First-principles data

- 4H-SiC in P63mc, Ag on Si's site, 4H polytype, charge -1, spin 1, on the hexagonal site of Si, about C3v symmetry, nucleus: C with 3 Si at 1.83 to 1.84 Å and 1 Ag at 2.14 Å, with the most spin, mean of 3 alike: r2SCAN on HSE06 geometries (remark: in a test radical the isotropic part was over 25% off the all-electron value) isotropic ¹³C hyperfine coupling constant 31.8 MHz, dipolar ¹³C hyperfine coupling constant T (A∥ = a_iso + 2T) 17.2 MHz
- C in Fd-3m, Pd on C's site, charge -1, spin 3/2, about Td symmetry, nucleus: C with 4 C at 1.49 to 1.56 Å, 2.58 Å from the atom with the most spin, mean of 12 alike: DD-PBE0 on HSE06 geometries isotropic ¹³C hyperfine coupling constant -2.91 MHz, dipolar ¹³C hyperfine coupling constant T (A∥ = a_iso + 2T) 0.52 MHz, net unpaired spin inside the atomic Voronoi polyhedron 0.011 electrons